Calculated properties

Crystal	Symmetry	System	Functional	Remark	Φ [eV]
Al3Ti	I4/mmm	freestanding 0.79 nm (101) film, D022 structure, 9 atomic layers, both faces Al-terminated and cut 0.87 Å above the next Al layer	RPBE on rescaled r2SCAN geometries	this method missed its lab check on elements' work functions	3.95